DFT results

At the r2SCAN molecular dynamics level, the recoil ejection of W from the surface of initially clean W(110) with 7.1 F atoms added per nm² (outward normal recoil of W (10 W-W, 2 W-F surface bonds, depth 1.55 Å below the top atom), cell area 0.85 nm², 0 K) (remark: not checked against measurements; the free atom's calculated spin isn't the real one's) shows an estimated residual outward kinetic energy of WF after escape, for a recoil energy of 11.98 eV of 0.25 eV, an estimated residual outward kinetic energy of WF after escape, for a recoil energy of 12.64 eV of 0.10 eV and an estimated asymptotic outward kinetic energy of W for an initial recoil energy of 13.88 eV of 2.02 eV.